Ru(0001)-(2×2) with 0.25 ML of O in hcp sites, surface Ru atom (bonded to O and 9 Ru, and to Cl of the adsorbate; 1.1 Å below the adsorbate-free surface's top heavy atom; one of 2 alike) beside reacted SnCl4 (split into Cl3Sn (on O and Ru) and Cl (on Ru)), surface concentration Γ = 0.99 nm⁻² by RPBE ΔSCF on r2SCAN+rVV10 geometries (remark: its lab check passed, but had no case like this; other products may be lower) => BE(Ru 3d5/2) relative to the Fermi edge with single-line experimental calibration 280.13 eV, ΔEB(Ru 3d5/2) relative to the substrate line 0.13 eV